DFT results

Within r2SCAN+rVV10, Bi1 Rb1 Te3 Zn1 in P2_1/m is found to have a volume of 36.4 Å^3/atom.

Al9 Ni3 Sr2 in C2/c was studied in r²SCAN, where its volume equals 16.8 Å^3/atom.

Within r²SCAN, F3 S1 Sr3 in R-3 is found to have a volume of 22.0 Å^3/atom.

LaGdO2 in R-3m was studied in r²SCAN, where its volume equals 15.9 Å^3/atom.

Within r²SCAN, O12 Rb2 Te3 Y1 in R-3m is found to have a volume of 16.0 Å^3/atom.

Within r²SCAN, Ba2 Co2 N1 P2 in C2/m is found to have a volume of 19.4 Å^3/atom.

Ag2 Ge4 Nb1 Zr1 in P4mm was studied in r²SCAN, where its volume equals 17.4 Å^3/atom.

Ag1 Cl6 K3 Mn1 in R-3c was studied in r2SCAN+U+rVV10, where its volume equals 25.5 Å^3/atom.